First-principles data

Q: What does rev-vdW-DF2 give for *PH3 → *PH2 + *H on the Al/Ir-terminated IrAl(110) facet (remark: this method missed its lab check)?
A: The activation energy from the adsorbed reactant is 0.34 eV and the transition-state energy referenced to the vapor-phase reactant is -1.45 eV.

Q: What does HISS give for a substitutional vanadium impurity at the Si site in β-Si3N4 (total magnetic moment 2 μB for q = -1 and 3 μB for q = -2) (remark: such values missed their lab check)?
A: The vertical luminescence energy for conduction-band electron capture, initial defect charge -1 is 0.34 eV, the E_abs for electron photoemission to the conduction band from q = -2 (vertical) is 1.96 eV, the vertical photoluminescence energy for hole capture at charge -2 is 4.67 eV and the vertical photoionisation energy for hole release from charge state -1 is 6.29 eV.

Task: estimate the r2SCAN result for a Zn atom (bonded to 4 O; 3.92 Å from the defect) at interstitial H (charge -1; as H on metal; nearest metals Ga at 1.6 Å, In at 2.1 Å, Ga at 2.9 Å, Ga at 3.3 Å and Ga at 3.7 Å) in amorphous indium gallium zinc oxide with an atomic ratio of In:Ga:Zn = 2:1:1 (remark: not checked against measurements; a learned potential made the glass; usually not the lowest form at this charge; includes a lasting rearrangement of the glass; without the cell's charged background, about 0.2 eV higher per unit of positive charge; with the core hole its sign may differ).
Answer: Zn 1s binding energy shift in the initial-state approximation, relative to the Zn mean in the pristine film -0.12 eV and Zn 1s binding energy shift in the initial-state approximation, relative to the same atom without the defect 0.00 eV

Task: estimate the r2SCAN on r2SCAN+rVV10 geometries result for a surface Ni atom (bonded to 6 Al and 3 Ni, and to S of the adsorbate; 0.1 Å below the adsorbate-free surface's top heavy atom; one of 2 alike) beside adsorbed atomic S on bare (110) face of NiAl (adsorption density 1.08 nm⁻²).
Answer: Ni Bader charge (ground state) -1.35 e and Bader charge on Ni in the core-hole state, including the charge of the hole -0.64 e

Task: estimate the r2SCAN+rVV10//rev-vdW-DF2 result for the cyclo[CH2CH2CHCHCH](ad) → HCp(ad) + H(ad) step on the mixed Co/Si termination of CoSi2(110) (remark: the same calculation in rev-vdW-DF2 missed its lab check; the barrier may be too low, as DFT didn't follow the whole path).
Answer: activation energy from the adsorbed reactant 0.40 eV

Q: What does ωB97M-V//ωB97X-D3(BJ) give for the gas-phase dissociative electron attachment e⁻ + PH2(OH) → PH(OH) + H⁻ (remark: not checked against measurements)?
A: The thermochemical threshold at 0 K is 2.49 eV.

Task: estimate the LDA result for nonpolar layered hexagonal Al0.67Sc0.33N in which the layers are held flat, zinc substitutes for 12.5% of the cations and 4.17% of the nitrogen sites are left empty to compensate (cell and ions relaxed to zero stress, single Al26Sc16Zn6N46 SQS cell) (remark: not checked against measurements).
Answer: energy relative to the wurtzite phase 9.7 meV per formula unit

Task: estimate the HSE06 on r2SCAN geometries result for an H atom (neighbours Ga at 1.57 Å (which has 3 O), Zn at 1.96 Å (3 O); nearest O at 2.47 and 2.67 Å; H at 2.12 Å) at an O vacancy holding two H (charge +1; as two H on metals; the missing O was bonded to 2 Ga and 2 Zn; nearest metals Ga at 2.0 Å, Zn at 2.0 Å, Zn at 2.3 Å, Ga at 2.4 Å and Ga at 3.3 Å) in amorphous Ga-Zn-O with Ga:Zn = 5:1 (remark: a learned potential made the glass; this form is never the stable one in HSE06).
Answer: s-channel spin population in the atom's projector augmented-wave sphere 0.018 electrons

Task: estimate the r2SCAN result for a Ga atom (bonded to 4 O; 3.27 Å from the defect) at an O vacancy holding one H (charge -1; as H on metal; the missing O was bonded to 1 Ga and 3 Zn; nearest metals Zn at 2.0 Å, Ga at 2.2 Å, Zn at 2.5 Å, Zn at 2.5 Å and Zn at 2.7 Å) in low-density a-InGaZnO4 model with ρ = 5.53 g·cm⁻³ (remark: such values missed their lab check; a learned potential made the glass; it may ionize in a larger cell; metals trap two of the electrons, and in HSE06 such forms are almost never as stable as charge +1).
Answer: NQCC C_Q for Ga-71 6.8 MHz and EFG tensor asymmetry 0.86

Task: estimate the r2SCAN+rVV10 result for polar orthorhombic (Pca21) Hf0.5Zr0.5O2 with La on 3.12% of the cation sites, Sc on 3.12% of the cation sites and compensating vacancies on 1.56% of the O sites (stress-free, one quasi-random Hf15Zr15LaScO63 cell, single domain, axis 1 the long one and 3 along the polarization as counted from fluorite) (remark: not checked against measurements).
Answer: stiffness matrix element C44 89 GPa, stiffness matrix element C55 86 GPa and stiffness matrix element C66 119 GPa

Q: What does LAK on r2SCAN geometries give for an In atom (bonded to 6 O; 2.52 Å from the defect) at an O vacancy holding two H (charge +2; as one H on metal and a hydroxyl; the missing O was bonded to 4 In; nearest metals In at 2.1 Å, In at 2.2 Å, In at 2.3 Å, In at 2.3 Å and In at 3.4 Å) in amorphous indium gallium zinc oxide with an atomic ratio of In:Ga:Zn = 10:1:1 (remark: such values missed their lab check, which had only other elements; a learned potential made the glass)?
A: The ¹¹⁵In C_Q is 272 MHz.

Task: estimate the RPBE//rev-vdW-DF2 result for CHNH/Pt(111) (remark: the same calculation in rev-vdW-DF2 missed its lab check).
Answer: energy of formation from CH4(g), NH3(g) and H2(g) 1.92 eV

Q: What does transition-state theory on r2SCAN+rVV10 give for tetrakis(dimethylamido)hafnium adsorbed on a full inhibitor layer of iodoethane (bound by EtI → C2H5* + I*; 2.7 per nm²), less one molecule per cell, on bare Cu(111) (1.48 nm² cell, gas at 10 Pa) (remark: not checked against measurements; with estimated vibrations)?
A: The log₁₀ of the equilibrium fractional surface coverage of the undissociated molecule at 250 °C, reactions excluded is -5.5.

Task: estimate the r2SCAN on HSE06 geometries result for a substitutional B impurity at the Mg site (B_Mg) in MgO (charge 0, spin 1/2, about C3v symmetry, nucleus: O with 1 B at 1.53 Å and 5 Mg at 2.09 to 2.38 Å, 1.53 Å from the atom with the most spin, mean of 3 alike).
Answer: ¹⁷O quadrupole coupling constant -4.28 MHz and net unpaired spin inside the atomic Voronoi polyhedron 0.042 electrons

Q: What does r2SCAN on r2SCAN+rVV10 geometries give for a B atom (in B2H6; bonded to 4 H, and to Zr of the surface) of reacted B2H6 (rearranged) on hydroxylated (-111) surface of monoclinic ZrO2 with 4.5 bridging OH groups per nm² (adsorption density 0.75 nm⁻²) (remark: other products may be lower)?
A: The B Bader charge (ground state) is 1.75 e, the Bader charge on B in the core-hole state, including the charge of the hole is -0.07 e and the Bader electrons gained by the adsorbate upon core-hole creation (overestimates the charge transfer) is 0.20.

Task: estimate the PBEsol result for Cu migration by the vacancy mechanism in Al (Fm-3m) (path: the lowest for long-range travel, on Al's site, paired with a vacancy of Al) (remark: a rival form or path lies close; this method missed its lab check).
Answer: energy barrier to migration with the cell volume changed hydrostatically by -1.5% 0.618 eV, energy barrier to migration with the cell volume changed hydrostatically by +1.5% 0.552 eV, activation energy for migration in the most favorable orientation, (111) biaxial strain of -2% 0.601 eV, activation energy for migration in the most favorable orientation, (111) biaxial strain of +2% 0.517 eV, activation energy for migration in the most favorable orientation, uniaxially stressed along [100] to -1% strain 0.594 eV and activation energy for migration in the most favorable orientation, uniaxially stressed along [100] to +1% strain 0.563 eV

Task: estimate the rev-vdW-DF2 result for CH3CH2C adsorbed on Si-terminated IrSi(011) (axes b < a < c) (remark: this method missed its lab check).
Answer: E_f (vs. CH4(g), H2(g)) 2.67 eV

Task: estimate the HSE06 ΔSCF on r2SCAN+rVV10 geometries result for an N atom (in FN; bonded to F, and to 2 Si of the surface) of reacted NF3 (split into FN (on Si) and 2 × F (on Si)) on dimerized Si(100) (2×1) with a monolayer of H, one on each dimer atom (adsorption density 0.85 nm⁻²) (remark: other products may be lower; less sure, as electrons probably drifted into a level that the hole pulls down).
Answer: BE(N 1s) relative to E_vac of the surface prior to adsorption (single-line experimental calibration) 404.04 eV

Q: What does scalar-relativistic r2SCAN give for an isolated Fe⁰–Ge⁰ atom pair (lowest unrestricted SCF solution located)?
A: The expectation value of S² at a separation of 2 Å is 3.02.

Task: estimate the HSE06 result for a substitutional Ru impurity at the Ga site (Ru_Ga) in GaN (total magnetic moment 1 μB for q = +2 and 0 μB for q = +1) (remark: such values missed their lab check).
Answer: lattice relaxation energy in charge state +2, starting from the relaxed structure of charge state +1 0.47 eV, S_HR in charge state +2, from the geometry of charge state +1 8.1, effective harmonic phonon energy of the q = +2 potential energy curve in the +2/+1 configuration coordinate diagram 50 meV, lattice relaxation energy in charge state +1, starting from the relaxed structure of charge state +2 0.48 eV, S_HR in charge state +1, from the geometry of charge state +2 8.2 and effective harmonic phonon energy of the q = +1 potential energy curve in the +2/+1 configuration coordinate diagram 51 meV

Q: What does transition-state theory on rev-vdW-DF2//r2SCAN+rVV10 give for the reaction C6H15O3Si* + H2 → Si(nPr)(OMe)3 + H* at a full inhibitor layer of trimethoxy(propyl)silane (bound by Si(nPr)(OMe)3 → SiC6H15O3* + ½ H2; 1.9 per nm²) on bare Ru(0001) slab (supercell area 1.57 nm², p_gas = 10 Pa) (remark: r2SCAN+rVV10 missed its lab check on layers' densities and losses; a barrierless path may exist; a higher saddle may lie on the way; the adsorbed molecule has a nearly broken bond; the loss may only thin the layer; the reference surface relaxed to a lower form)?
A: The base-10 logarithm of the per-site net rate in s⁻¹ at 150 °C, assuming no competing reactions is 4.9, the base-10 logarithm of the per-site net rate in s⁻¹ at 250 °C, assuming no competing reactions is 4.8, the base-10 logarithm of the per-site net rate in s⁻¹ at 350 °C, assuming no competing reactions is 4.5 and the base-10 logarithm of the per-site net rate in s⁻¹ at 450 °C, assuming no competing reactions is 4.3.

Task: estimate the RPBE//rev-vdW-DF2 result for CH3NCH2/Rh(111) (remark: the same calculation in rev-vdW-DF2 missed its lab check).
Answer: adsorption energy E_ads (negative = bound) -0.65 eV and energy of formation from CH4(g), NH3(g) and H2(g) 2.66 eV

Q: What does ωB97M-V/SMD//B3LYP-D4 give for the third TS in the Si-O bond-breaking reaction between OH⁻(aq) and the SiO2 model cluster SiF3-OSi(OH)F2 (3 further explicit waters, etchant at 1 mol/L, associative path; at this point: Si-O forms)?
A: The WBI(Si–O_leaving) is 0.56, the net atomic charge of the silicon centre from intrinsic atomic orbitals is 1.99 e, the charge of the departing O atom in the intrinsic atomic orbital basis is -1.03 e and the Wiberg bond order (WBO) of the forming silicon–oxygen bond is 0.07.

Task: estimate the HSE06 on r2SCAN geometries result for an In atom (bonded to 6 O; 3.93 Å from the defect) at an O vacancy holding two H (charge 0; as two H on metals; the missing O was bonded to 4 In; nearest metals In at 2.0 Å, In at 2.1 Å, In at 2.9 Å, In at 3.2 Å and In at 3.6 Å) in amorphous In2O3 (remark: such values missed their lab check, which had only other elements; a learned potential made the glass; the structure isn't a minimum in HSE06).
Answer: ¹¹⁵In C_Q -195 MHz

Q: What does scalar-relativistic r2SCAN give for an isolated C⁰–As⁰ atom pair (lowest state identified, negative values mean the arsenic end is negative)?
A: The dipole moment at a separation of 0.4 Å is 3.51 D, the dipole moment at a separation of 0.45 Å is 3.72 D, the dipole moment at a separation of 0.5 Å is 3.19 D, the dipole moment at a separation of 0.6 Å is -0.13 D, the dipole moment at a separation of 0.7 Å is -0.75 D and the dipole moment at a separation of 0.8 Å is 0.22 D.

Task: estimate the ωB97X-D3(BJ) result for the gas-phase reaction Ru(cyclo[CHCHCHCHN])(EtCp) + Si(NH2)4 → Ru(NHSi(NH2)3)(EtCp) + cyclo[CHCHCHCHNH] (second reactant: a molecular model of an amino group; surface modeled: silicon nitride) (remark: the new group bends back onto the metal, which a surface may not allow).
Answer: ΔS_r(T = 298 K, P = 1 bar) 19.2 J/(mol K) and ΣZPE(products) − ΣZPE(reactants) 0.9 kJ mol⁻¹

Task: estimate the RPBE on r2SCAN+rVV10 geometries result for single Zn atom on freestanding single-vacancy (SV) graphene, one C atom removed (remark: the same calculation in r2SCAN+rVV10 missed its lab check).
Answer: depth of the deepest binding site below the free-atom energy (positive if bound) 0.73 eV, E_TS (through-sheet penetration, free atom = 0) 1.26 eV, energy at the global minimum site vs. adatom on the pristine sheet -0.83 eV and energy at the top of the pass-through path measured from the adatom state on the pristine monolayer 1.16 eV

Q: What does B3LYP-D4/C-PCM with no outer waters give for [MoF3(OH)3]²⁻(aq) (S = 1 state in an octahedral environment) (remark: a species may have a lower form)?
A: The O-H bond distance (most positive H) is 0.971 angstrom, the zero-point energy is 115.0 kJ mol⁻¹ and the CN(Mo) is 6.

Task: estimate the LAK on r2SCAN geometries result for a Zn atom (bonded to 4 O; 3.91 Å from the defect) at an O vacancy holding one H (charge +1; as H on metal; the missing O was bonded to 4 Zn; nearest metals Zn at 1.9 Å, Zn at 2.1 Å, Zn at 2.4 Å, Zn at 2.8 Å and Zn at 2.9 Å) in amorphous indium gallium zinc oxide with an atomic ratio of In:Ga:Zn = 1:1:4 (remark: such values missed their lab check; a learned potential made the glass).
Answer: ⁶⁷Zn C_Q -13.3 MHz

Task: estimate the transition-state theory on HSE06-D3(BJ)//r2SCAN+rVV10 result for the reaction SiCl2(g) + Cl* → SiCl3* (insertion in a surface bond) at a surface Ge atom on Cl/Ge(110) (1.36 nm² supercell) (remark: not checked against measurements; includes the strain of a crowded layer).
Answer: log10 of the reaction rate per free site in s⁻¹ from the gas at 1 Torr and 300 °C -0.2, log10 of the reaction rate per free site in s⁻¹ from the gas at 1 Torr and 400 °C 0.1, log10 of the reaction rate per free site in s⁻¹ from the gas at 1 Torr and 500 °C 0.3, log10 of the rate constant in s⁻¹ from the adsorbed state at 300 °C 7.1, log10 of the rate constant in s⁻¹ from the adsorbed state at 400 °C 7.8 and log10 of the rate constant in s⁻¹ from the adsorbed state at 500 °C 8.2

Task: estimate the detailed balance with unit sticking on r2SCAN+rVV10//rev-vdW-DF2 result for N2 adsorbed on Si-terminated NiSi2(111) (remark: the same calculation in rev-vdW-DF2 missed its lab check on binding energies).
Answer: log10 of the thermal desorption rate constant k_des in s⁻¹ at 200 °C 12.4, log10 of the thermal desorption rate constant k_des in s⁻¹ at 300 °C 12.4 and log10 of the thermal desorption rate constant k_des in s⁻¹ at 400 °C 12.4

Q: What does rev-vdW-DF2//r2SCAN+rVV10 give for the removal of one surface atom as CF4(g) on F/diamond(100), coverage 23.7 F nm⁻², adsorbed on the clean 2×1 reconstruction with symmetric dimers (1.01 nm² supercell) (remark: not checked against measurements; a rebuilt layer, which a real surface needn't reach; an upper bound; r2SCAN+rVV10's magnetism here may be an artefact)?
A: The energy of removal at the most favourable site found, using surface ligands where any are needed is 1.81 eV.